compound & symmetry & case & theory & result \\
\hline
CuPt-ordered Ga2AsP & R3m & gap: HSE06, wavelength: 589, thickness: 500 & r2SCAN+rVV10 with independent particles and HSE06's gap & spread in the absorption edge across light polarizations 0.07 eV; linear absorption coefficient at a wavelength of 589 nm 0.48 per μm; photovoltaic efficiency limit for an absorber thickness of 500 nm 17.8 %; ion-clamped dielectric constant within the independent-particle approximation (IPA) 9.64 \\
BaCe$_2$VN$_5$ & Immm & - & r²SCAN & calculated direct gap E$_g$^dir 0.55 eV \\
BaIn$_2$ & P6$_3$/mmc & - & r²SCAN & K$_0$ 34 GPa \\
NaGeP & P2$_1$3 & - & HSE06 & calculated bandgap 1.68 eV \\